Simulation summary

When SbSO in I4/mmm (-2% [110] uniaxial strain) is calculated with AM05, the density of states within about 0.2 eV of the Fermi level is 0.094 states/eV per atom, the energy relative to the unstrained cell is 3.945 meV/atom and the uniaxial stress, positive in tension is -3.914 GPa.